First-principles data

STF-type SiO2 at 345 K and 6 bar (5% Cl2 in N2, emptied to 0.02 bar) was studied in VASP (PBE-D3), where its cyclic adsorption capacity equals 0.718 mmol/g.